First-principles data

At the r2SCAN meta-GGA level, In2Se (space group P63/mmc) (remark: doubtful) shows a density of states within about 0.4 eV of the Fermi level of 0.254 states/eV per atom.